Simulation summary

crystal	space group	system	theory	remark	result
NaSr3TaO6	R-3c	at 300 K	DFT-r2SCAN	-	lattice heat conductivity 4.2 W/mK; lattice contribution to thermal conductivity in the isotopically pure limit 4.2 W/mK; lattice thermal conductivity at a grain size of 100 nm 3.0 W/mK; lattice thermal diffusivity αL 1.8 mm²/s; CV/V 2.38 MJ/(m³ K); anharmonic linewidth/frequency (heat-capacity-weighted, %) 2.4
B2 barium sulfide	-	conduction-band electrons	HSE06 + spin-orbit coupling	-	thermoelectric power at 900 K and a carrier density of 1e+18 cm⁻³ -612 uV/K; thermoelectric power at 900 K and a carrier density of 1e+19 cm⁻³ -415 uV/K; thermoelectric power at 900 K and a carrier density of 1e+20 cm⁻³ -224 uV/K; thermoelectric power at 900 K and a carrier density of 1e+21 cm⁻³ -77 uV/K
PtTaTe5	Cmcm, orthorhombic	-	r2SCAN + spin-orbit coupling	The undoped crystal's own electrons and holes change the coefficient by 10 μV/K or more up to 10²¹ per cm³ at 300 K, up to 10²¹ at 600 K and up to 10²¹ at 900 K, and the second set's often at heavier doping and lower temperature too. Those values, of which some even have their sign reversed, hang on the overlap, and on giving electrons and holes the same relaxation time. r2SCAN can close a real gap	relaxation-time-normalized electrical conductivity of the undoped crystal at 300 K 140 ×10¹⁸ per Ω m s; relaxation-time-normalized electrical conductivity of the undoped crystal at 600 K 140 ×10¹⁸ per Ω m s; relaxation-time-normalized electrical conductivity of the undoped crystal at 900 K 140 ×10¹⁸ per Ω m s
CrSrF4	I4/mcm, tetragonal	for T = 300 K	r2SCAN+U	-	Λ_median of heat-carrying phonons 30 nm; median heat-carrier speed 2.6 km s⁻¹; thermal-conductivity-weighted median phonon lifetime 11 ps